Formula & Space group & System & Theory & VBM depth below vacuum [eV] \\
\hline
monoclinic Ge2SeTe & #8 & (010)-oriented surface, 10.1 Å film & vdW-DF3-opt2 & 5.12 \\
orthorhombic IrBiS & #29 & (100)-oriented surface, 9.2 Å film & r²SCAN & 4.61 \\
orthorhombic W2MoVO8 & #35 & (010)-oriented surface, 6.8 Å film & r²SCAN & 5.73 \\
orthorhombic CdZnS2 & #26 & (110)-oriented surface, 6.8 Å film & DFT-LDA & 6.25 \\
scheelite-type ScVO4 & I41/a & (001) surface, 7.9 Å film & HSE & 8.90 \\
trigonal strontium metatantalate (SrTa2O6) & #162 & (10-11)-oriented surface, 10.4 Å film & HSEsol+SOC & 8.22 \\
tetragonal Ba4SbTe2Br & #139 & (100)-oriented surface, 10.3 Å film & SCAN & 3.29 \\
orthorhombic InGaNAs & #26 & (110)-oriented surface, 16.4 Å film & HISS+SOC & 5.72 \\